{"compound": "AlIr", "space_group": "Pm-3m, No. 221", "system": "scandium diffusion by exchange with a vacancy, occupying the Al lattice site, associated with a missing Al atom", "method": "PBEsol on r2SCAN geometries", "remark": "not checked against measurements; activation energies built on it missed their lab check", "migration barrier (in all three dimensions) [eV]": 3.10, "top of the highest hop in which the guest moves (above the lowest guest-vacancy pair) [eV]": 3.10}